## Ba2NiPt (R3m)
r2SCAN + SOC results
magnetocrystalline anisotropy K: -0.056 MJ/m³
magneto-crystalline anisotropy energy E_MCA: -0.048 meV per magnetic atom

## Co4PdPt5 (P4/mmm)
r2SCAN + SOC results
magnetocrystalline anisotropy K: 5.11 MJ/m³
magneto-crystalline anisotropy energy E_MCA: 1.1 meV per magnetic atom
magnetocrystalline anisotropy field μ₀H_A: 14 T
magnetic hardness parameter κ: 2.86
upper limit of the energy product: 157 kJ/m³

## Mn2FeZn (P4mm)
r2SCAN + SOC results
magnetocrystalline anisotropy K: -1.90 MJ/m³
magneto-crystalline anisotropy energy E_MCA: -0.21 meV per magnetic atom

## Mn4Ga2CN (P-3m1)
r2SCAN + SOC results
magnetocrystalline anisotropy K: -0.029 MJ/m³
magneto-crystalline anisotropy energy E_MCA: -0.0042 meV per magnetic atom

## V12FeAl3 (Pmmm)
r2SCAN + SOC results
magnetocrystalline anisotropy K: 0.025 MJ/m³
magneto-crystalline anisotropy energy E_MCA: 0.033 meV per magnetic atom

## TiVGeN (P-3m1)
r2SCAN + SOC results
magnetocrystalline anisotropy K: -0.082 MJ/m³
magneto-crystalline anisotropy energy E_MCA: -0.025 meV per magnetic atom

## Fe2GeO5 (Cmcm)
r2SCAN + SOC results
magnetocrystalline anisotropy K: 0.34 MJ/m³
magneto-crystalline anisotropy energy E_MCA: 0.095 meV per magnetic atom

## MnGaB (Cmmm)
r2SCAN + SOC results
magnetocrystalline anisotropy K: 0.37 MJ/m³
magneto-crystalline anisotropy energy E_MCA: 0.082 meV per magnetic atom

## BiFeSc2O6 (R3)
r2SCAN + SOC results
magnetocrystalline anisotropy K: 0.068 MJ/m³
magneto-crystalline anisotropy energy E_MCA: 0.052 meV per magnetic atom

## Fe2Ni9Sb (P4/mmm)
r2SCAN + SOC results
magnetocrystalline anisotropy K: -0.78 MJ/m³
magneto-crystalline anisotropy energy E_MCA: -0.067 meV per magnetic atom

## CoPt8Cu2 (C2/m)
r2SCAN + SOC results
magnetocrystalline anisotropy K: 0.10 MJ/m³
magneto-crystalline anisotropy energy E_MCA: 0.099 meV per magnetic atom

## CrNiAs (Pnma)
r2SCAN + SOC results
magnetocrystalline anisotropy K: 0.14 MJ/m³
magneto-crystalline anisotropy energy E_MCA: 0.036 meV per magnetic atom
magnetocrystalline anisotropy field μ₀H_A: 0.40 T
magnetic hardness parameter κ: 0.48
upper limit of the energy product: 155 kJ/m³

## Ni2RhPd (P4/mmm)
r2SCAN + SOC results
magnetocrystalline anisotropy K: 1.54 MJ/m³
magneto-crystalline anisotropy energy E_MCA: 0.16 meV per magnetic atom
magnetocrystalline anisotropy field μ₀H_A: 5.5 T
magnetic hardness parameter κ: 1.96
upper limit of the energy product: 100 kJ/m³

## MgFePt6 (P4/mmm)
r2SCAN + SOC results
magnetocrystalline anisotropy K: 0.89 MJ/m³
magneto-crystalline anisotropy energy E_MCA: 0.66 meV per magnetic atom
magnetocrystalline anisotropy field μ₀H_A: 4.8 T
magnetic hardness parameter κ: 2.26
upper limit of the energy product: 43 kJ/m³

## Ac2MgRuO6 (Fm-3m)
r2SCAN + SOC results
magnetocrystalline anisotropy K: -3.26 MJ/m³
magneto-crystalline anisotropy energy E_MCA: -2.6 meV per magnetic atom

## GeV4Se4S4 (F-43m)
r2SCAN + SOC results
magnetocrystalline anisotropy K: 0.043 MJ/m³
magneto-crystalline anisotropy energy E_MCA: 0.018 meV per magnetic atom

## O3-NaVS2
r2SCAN + SOC results
magnetocrystalline anisotropy K: 0.0079 MJ/m³
magneto-crystalline anisotropy energy E_MCA: 0.0036 meV per magnetic atom

## Ni6RhZn2 (C2/m)
r2SCAN + SOC results
magnetocrystalline anisotropy K: 0.25 MJ/m³
magneto-crystalline anisotropy energy E_MCA: 0.023 meV per magnetic atom
magnetocrystalline anisotropy field μ₀H_A: 1.5 T
magnetic hardness parameter κ: 1.34
upper limit of the energy product: 34 kJ/m³

## Ti6AuBi2 (P-62m)
r2SCAN + SOC results
magnetocrystalline anisotropy K: 0.090 MJ/m³
magneto-crystalline anisotropy energy E_MCA: 0.049 meV per magnetic atom

## GdSiO (R-3m)
r2SCAN + SOC results
magnetocrystalline anisotropy K: 0.36 MJ/m³
magneto-crystalline anisotropy energy E_MCA: 0.12 meV per magnetic atom

## Pt2MnIn (I4/mmm)
r2SCAN + SOC results
magnetocrystalline anisotropy K: -3.25 MJ/m³

## Fe3PdAs4 (Pm)
r2SCAN + SOC results
magnetocrystalline anisotropy K: 0.057 MJ/m³
magneto-crystalline anisotropy energy E_MCA: 0.014 meV per magnetic atom

## VMnRu4Si2 (R-3m)
r2SCAN + SOC results
magnetocrystalline anisotropy K: 0.18 MJ/m³
magneto-crystalline anisotropy energy E_MCA: 0.11 meV per magnetic atom
magnetocrystalline anisotropy field μ₀H_A: 1.0 T
magnetic hardness parameter κ: 1.07
upper limit of the energy product: 38 kJ/m³

## Fe3Rh3Si2 (R3m)
r2SCAN + SOC results
magnetocrystalline anisotropy K: 0.19 MJ/m³
magneto-crystalline anisotropy energy E_MCA: 0.039 meV per magnetic atom
magnetocrystalline anisotropy field μ₀H_A: 0.38 T
magnetic hardness parameter κ: 0.40
upper limit of the energy product: 256 kJ/m³